Simulation summary

Crystal & Symmetry & Case & Theory & Remark & Result \\
\hline
LuAu$_{2}$ & Cmmm, orthorhombic & in the UAu$_{2}$ lattice & PBEsol & - & electronic density of states near the Fermi level (within about 0.4 eV) 0.614 states/eV per atom \\
PtAs$_{2}$O$_{2}$ & R$\bar{3}$m, rhombohedral & - & r2SCAN+rVV10 & - & atomic volume 16.3 A^3/atom \\
NbW$_{2}$MoS$_{8}$ & P3m1, trigonal & +1.2% [1$\bar{1}$00] uniaxial strain & rVV10 & - & atomic volume 19.0 A^3/atom \\
Sn$_{4}$HfZr$_{3}$S$_{12}$ & Pm, monoclinic & - & MS2 & doubtful: it includes the strain energy of another functional's geometry & enthalpy of formation -1.19 eV per atom \\
FeCoPdNi & P2/m, monoclinic & - & EAM (force field) & - & Voigt–Reuss–Hill shear modulus 51.92 GPa; Young's modulus (Voigt–Reuss–Hill average) 140.2 GPa; Hill-averaged Poisson ratio 0.350; longitudinal wave velocity of the polycrystalline aggregate 4.874 km/s; polycrystalline shear wave velocity 2.340 km/s; θ$_{D}$^el 339.7 K \\
Fe5Pt4Pd & Pmmm & - & MS1 & - & total magnetic moment per atom 1.71 μ_B/atom \\
Nb$_{2}$RuMo & P4/mmm, tetragonal & - & PET-OMat-S (machine-learned potential) & - & enthalpy of formation -0.20 eV per atom \\
C$_{5}$H$_{5}$FIN & P2$_{1}$/m, monoclinic & at p = 4.5 GPa & rVV10 & - & atomic volume 10.6 A^3/atom \\